First-principles data

TPSS run on MgLaIrGe₂ [I-4m2, No. 119], uniaxially strained by +2.4% along [001] finished: calculated bandgap = 0.0 eV
PET-OMat-S (machine-learned potential) run on Co4Pd3 [I4/mmm] finished: formation enthalpy = 0.0 eV atom⁻¹
SevenNet-l3i5 (machine-learned potential) run on MnAu₂Ag₆ [P-1, No. 2], uniaxially strained by +1% along [100] finished: E(ε) − E(0) = 0.173 meV per atom, longitudinal stress in uniaxial tension (+) or compression (−) = 0.317 GPa
WC run on SrMnO3 [R-3c] (remark: not the ground state) finished: net magnetic moment μ = 0.6 μB per atom
r2SCAN+D3(BJ) run on SiBr₄ [I-43m, No. 217] finished: calculated bandgap = 4.6 eV
HISS run on Zr3PtNiMnAl3 [P-6] (remark: doubtful) finished: electronic DOS in a window of about ±0.2 eV centered on the Fermi energy = 0.443 states/eV per atom
r2SCAN run on tetragonal CaTiO₃ perovskite, uniaxially strained by +2.4% along [100] finished: E(ε) − E(0) = 4.743 meV per atom, longitudinal stress in uniaxial tension (+) or compression (−) = 5.874 GPa
PBEsol run on Mg2MnSe3 [Imm2] finished: electron effective mass m* = 1.78 mₑ
evGW@r2SCAN run on Na₃ClI₂ [Imm2, No. 44] finished: calculated lowest direct band-gap energy E_dir = 7.126 eV
PET-MAD-S 1.6 (machine-learned potential) run on Chevrel-phase Mo₃Te₄, +0.8% isotropic strain within the (11-20) plane finished: E(ε) − E(0) = 0.544 meV per atom, mean in-plane stress σ∥ (positive = tensile) = 0.415 GPa
r2SCANh run on BeSiSb₂ [Pmm2, No. 25] finished: calculated bandgap = 0.5 eV
HSEsol run on HfSn₂S₆ [P-31m, No. 162] finished: calculated lowest direct band-gap energy E_dir = 1.645 eV
r2SCAN run on CaLa₂Nb₂O₉ [I4/mmm, No. 139] finished: cell volume per atom = 14 Å^3/atom
PET-OMat-S (machine-learned potential) run on Cs₂NaLi₂Br₅ [P1, No. 1], P1 ordering finished: speed of sound (shear waves, polycrystal) = 1.288 km/s, θD from elastic constants = 131.6 K
PBEsol run on Co₅Al₆ [Immm, No. 71] finished: lowest q = 0 optical phonon frequency ν_opt (minus sign if imaginary) = 152.6 cm⁻¹
PBEsol run on CdZnSSe [R3m, No. 160], [1-100], [0001] shear strain component = +1.12% finished: electron effective mass m* = 0.10 mₑ